DFT results

When HfZrAs₄ (space group Pmn2₁) is calculated with PET-OMat-S (machine-learned potential), the bulk modulus B is 111 GPa. We ran MACE-MPA-0 (machine-learned potential) on Ta₅NbC₂N (space group P1) and found that its bulk modulus B is 277 GPa. We ran DFT-PBE on Co₃ZnSi₅ (space group P3m1) and found that its bulk modulus B is 154 GPa. When In₂Ga₂AlP₅ (space group Cm) is calculated with GFN1-xTB (tight binding), the bulk modulus B is 71 GPa. We ran PET-OMat-S (machine-learned potential) on In₃GaAl₂As₆ (space group Pm) and found that its bulk modulus B is 55 GPa. We ran PET-OMAD-S (machine-learned potential) on Cd3Zn2S2Se3 (space group Cm) and found that its bulk modulus B is 59 GPa. When GeSb₂S₂Te₂ (space group R3m) is calculated with optB88-vdW, the bulk modulus B is 40 GPa. When CuSn4 (space group Ccce) is calculated with PET-OMat-S (machine-learned potential), the bulk modulus B is 45 GPa. When MgZnSi₂O₆ (space group C2/c) is calculated with rigid-ion Morse (force field), the bulk modulus B is 97 GPa. We ran PET-OMat-S (machine-learned potential) on Sn₃GeSe₄ (space group R3m) and found that its bulk modulus B is 35 GPa. We ran Stillinger-Weber (force field) on Zn₂SeTe (space group P3m1) and found that its bulk modulus B is 78 GPa. We ran SevenNet-0 (machine-learned potential) on TiSnSe₄ (space group Imma) and found that its bulk modulus B is 27 GPa. When CrFeB₈ (space group P2/m) is calculated with MACE-MPA-0 (machine-learned potential), the bulk modulus B is 275 GPa. When In₃GaPSbAs₂ (space group Pm) is calculated with PET-OMAD-S (machine-learned potential), the bulk modulus B is 54 GPa. We ran DFT-PBEsol on In3As2P (space group Cmc21) and found that its bulk modulus B is 58 GPa. We ran DFT-PBE on In₃PAsSb (space group Cm) and found that its bulk modulus B is 47 GPa. We ran SevenNet-l3i5 (machine-learned potential) on NbSiC2 (space group R3m) and found that its bulk modulus B is 190 GPa. We ran PET-OMat-S (machine-learned potential) on PdPtCu₆ (space group Fm-3m) and found that its bulk modulus B is 164 GPa. When Cd₄S₂SeTe (space group Cm) is calculated with Stillinger-Weber (force field), the bulk modulus B is 54 GPa. We ran DFT (LDA) on Ca₆Ge₂SO (space group Fm-3m) and found that its bulk modulus B is 57 GPa. We ran PET-MAD-S 1.6+D3(BJ) (machine-learned potential) on Sc₅AlIn₂N₈ (space group P2) and found that its bulk modulus B is 207 GPa. When AuCuIn₈ (space group C222) is calculated with PET-OMAD-S (machine-learned potential), the bulk modulus B is 54 GPa. When Zn₅SSe₄ (space group I-4m2) is calculated with PET-MAD-S 1.6 (machine-learned potential), the bulk modulus B is 63 GPa. When Zr3SnO8 (space group R-3) is calculated with DFT-PBEsol, the bulk modulus B is 234 GPa. When Ti₂V₂Si₃Ge (space group Fmm2) is calculated with PET-OMat-S (machine-learned potential), the bulk modulus B is 142 GPa. We ran DFT-PBEsol on HfSnS₄ (space group Pc) and found that its bulk modulus B is 87 GPa. We ran MACE-MPA-0 (machine-learned potential) on Cu₄Mn₂SiGeS₈ (space group Pm) and found that its bulk modulus B is 72 GPa. We ran DFT-PBEsol on Ta8B3C (space group P422) and found that its bulk modulus B is 271 GPa. We ran DFT-PBEsol on In₂AlGaS₆ (space group R3) and found that its bulk modulus B is 91 GPa. When Ag₂PdSn (space group Pmmn) is calculated with PET-MAD-S 1.6 (machine-learned potential), the bulk modulus B is 95 GPa. We ran MACE-MPA-0 (machine-learned potential) on IrPtGeSi (space group Pmc21) and found that its bulk modulus B is 195 GPa. We ran PET-OMat-S (machine-learned potential) on Al₄SbAs₃ (space group P-43m) and found that its bulk modulus B is 62 GPa.